ABC-type thermal ALD of Ru on Ru(0001) (A = RuF5, B = HI, C = H2), doses: 10 Pa for 2 s then 100 Pa for 10 s then 100 Pa for 10 s, with 5 s purges by a mean-field microkinetic model on RPBE//rev-vdW-DF2 (worse than guessing on published processes) (remark: this model missed its lab check; no growth of Ru; that may be false, as this functional puts deposition too far uphill) -> net GPC (Ru, 100 °C) 0.00 atoms/nm², net GPC (Ru, 200 °C) 0.00 atoms/nm², net GPC (Ru, 300 °C) 0.00 atoms/nm², net GPC (Ru, 400 °C) 0.061 atoms/nm²
thermal ALD of RuSi on Ru/Si-terminated CsCl-type RuSi(110) from Ru(acac)2(CO)2, then SiH4, then H2, doses: 10 Pa for 2 s then 100 Pa for 10 s then 100 Pa for 10 s, with 5 s purges, acac: acetylacetonate by a mean-field microkinetic model on r2SCAN+rVV10//rev-vdW-DF2 (worse than guessing on published processes) (remark: this model missed its lab check; the model has no sink for the precursor's carbon, so any that stays limits growth; saturation is unsure, as dense layers rebuild the surface; no growth of RuSi, with solid SiO2 favoured; that may be false, as this functional puts deposition too far uphill; not yet steady) -> net GPC (Ru, 100 °C) 0.0056 atoms/nm², net GPC (Si, 100 °C) 0.0083 atoms/nm²